First-principles data

Crystal & Symmetry & Case & Method & Density of states within about 0.2 eV of the Fermi energy [states/eV per atom] \\
\hline
orthorhombic Sn$_3$Rh$_5$ & Cmmm & -2.4% biaxial strain in the (001) plane & WC & 0.611 \\